First-principles data

Formula  Space group  Theory  Bulk modulus [GPa]
BaSr3Zn2  C2/m  GGA-PBEsol  15